Computed values

PBEsol predicts that monoclinic TiPdSi<sub>2</sub> in P2<sub>1</sub>/m, no. 11 has an energy of formation of -0.56 eV/atom.